Calculated properties

## Hf<sub>7</sub>NbN<sub>8</sub> (C2/m, monoclinic)
rSCAN results
calculated band gap: 0.00 eV

## Hf<sub>2</sub>TiSnS<sub>8</sub>, two-dimensional crystal, under an in-plane biaxial strain of +0.8%
PBEsol results
mean distance to the nearest neighbour: 2.478 Å
height between the outermost atoms: 3.222 Å
shortest distance from Ti to its first shell of neighbours: 2.411 Å
longest distance from Ti to its first shell of neighbours: 2.454 Å